DFT results

tetragonal CuAgHgSnS4 (I-4), +0.75% equibiaxial strain in (001) | B3PW91 | calculated direct gap Eg,dir 0.996 eV
tetragonal HfGaAs (P4/nmm) | DFT (r2SCAN) | density of electronic states g(E) within roughly 0.2 eV on either side of the Fermi level 0.558 states/eV per atom | intraband plasma frequency ωp (isotropic average) 5.872 eV | ωp (basal plane) 6.052 eV | unscreened plasma frequency along c 5.495 eV | direction-averaged ρλ 10.17 10⁻¹⁶ Ω m² | ab-plane ρ × λ 9.794 10⁻¹⁶ Ω m²
monoclinic Re3FeB4 (Pm) | BEEF-vdW | density of electronic states g(E) within roughly 0.4 eV on either side of the Fermi level 0.588 states/eV per atom | near-EF spin polarization -20.77 % | largest on-site spin moment 1.897 μ_B
hexagonal SrRhZn (P-6m2) | mBEEF | density of electronic states g(E) within roughly 0.2 eV on either side of the Fermi level 0.327 states/eV per atom | mean Fermi speed 7.359 10⁵ m/s
Sc2TeSe (P63/mmc) | SCAN | E_f -1.57 eV/atom
monoclinic AgZnAlSe3 (Cm) | DFT (r2SCAN) | softest optical mode frequency at q = 0 (negative if unstable) 37.88 1/cm
hexagonal Ta4AuC2As (P-6m2) | DFT (LDA) | average volume per atom 14.0 Å³/atom
rhombohedral Ba2SrV2O8 (R-3m) | PET-MAD-S 1.6+D3(BJ) (machine-learned potential) | average volume per atom 15.2 Å³/atom
half-Heusler TiPtGe | DFT (LDA) | average volume per atom 16.9 Å³/atom
MoPtAl2 (P4/mmm) | r²SCAN-L | average volume per atom 14.7 Å³/atom
rock-salt ScSe, +0.75% equibiaxial strain in (110) | DFT-PBEsol | density of electronic states g(E) within roughly 0.2 eV on either side of the Fermi level 0.599 states/eV per atom | mean Fermi speed 6.603 10⁵ m/s | energy relative to the unstrained structure 1.139 meV atom⁻¹ | direction-averaged in-plane stress σip (positive for tension) 1.189 GPa
monoclinic Be3ZnSeTe3 (Pm), +2% equibiaxial strain in (100) | PET-OMAD-S (machine-learned potential) (remark: without LO-TO splitting) | highest phonon wavenumber at q = 0 (without LO–TO splitting) 505 1/cm
hexagonal Ni3InSn2 (P6/mmm), -1.5% equibiaxial strain in (0001) | DFT (r2SCAN) | average volume per atom 16.6 Å³/atom
rhombohedral ordered ZnS0.2Se0.8 (R3m) | DFT-PBEsol | average volume per atom 21.7 Å³/atom
monoclinic CO2 (C2) | DFT-PBEsol | highest Γ-point phonon frequency of the simulation cell 1291 1/cm
hexagonal HfSe (P6_3/mmc) | MACE-MPA-0 (machine-learned potential) | softest optical mode frequency at q = 0 (negative if unstable) 89.84 1/cm